Within PBEsol ΔSCF on r2SCAN+rVV10 geometries, a surface O atom (bonded to H and Si, and to Ir of the adsorbate; level with the adsorbate-free surface's top heavy atom) beside the adsorbed product of the step O-H* + Ir(EtCp)(cod) → O-Ir(cod)* + EtCpH (cod = 1,5-cyclooctadiene) on α-cristobalite SiO2(101) slab with single (Q3) silanols at a coverage of 4.9 nm⁻² (θ = 0.61 nm⁻²) (remark: its lab check passed, but had no case like this; the product may have lower forms) is found to have a binding energy Eb of the oxygen 1s level with respect to the vacuum level of the surface without adsorbates (calibrated to one measured line) of 539.39 eV and an O 1s BE shift from the substrate signal of 1.45 eV.
An O atom (in C2H6AlO3; bonded to C and O; accepting an H bond from O) of the adsorbed product of the step O-AlMe2* + O3 → O-AlMe(OOOMe)* (earlier: AlMe3 monomer binds at O-H and loses Me as CH4) on hydroxyl-covered (0001) face of alpha-Al2O3 bearing 15.3 bridged OH groups per square nanometre (θ = 0.73 nm⁻²) was studied in PBEsol ΔSCF on r2SCAN+rVV10 geometries (remark: its lab check passed, but had no case like this; the product may have lower forms; less sure, as electrons probably drifted into a level that the hole pulls down), where its binding energy Eb of the oxygen 1s level with respect to the vacuum level of the surface without adsorbates (calibrated to one measured line) equals 537.62 eV and its O 1s BE shift from the substrate signal equals 3.28 eV.
A surface O atom (bonded to 3 Hf, and to Hf of the adsorbate; 1.5 Å below the adsorbate-free surface's top heavy atom) beside the adsorbed product of the step O-H* + O-Hf(NMe2)3* → (O)2Hf(NMe2)2* + HNMe2 (earlier: Hf(NMe2)4 binds at O-H and loses NMe2 as HNMe2) on hydroxylated monoclinic HfO2(-111), with 2.3 terminal OH and 2.3 bridging OH per nm² (coverage 0.76 per nm²) was studied in r2SCAN ΔSCF on r2SCAN+rVV10 geometries (remark: its lab check passed, but had no case like this; the product may have lower forms), where its binding energy Eb of the oxygen 1s level with respect to the vacuum level of the surface without adsorbates (calibrated to one measured line) equals 535.33 eV, its O 1s BE shift from the substrate signal equals 0.13 eV, its initial-state component of the O 1s binding energy shift with respect to the substrate line equals 0.10 eV and its O 1s core-level shift from the substrate line (final-state part only) equals 0.03 eV.